DFT results

Q: What does G0W0+BSE give for HfO2 [Pbcn] (+1.5% uniaxial strain along [001], other dimensions held)?
A: The index of refraction n at a wavelength of 589 nm accounting for electron-hole attraction is 2.143.
In experiments on unstrained HfO2 (phase not stated), the refractive index is 1.95 (infrared).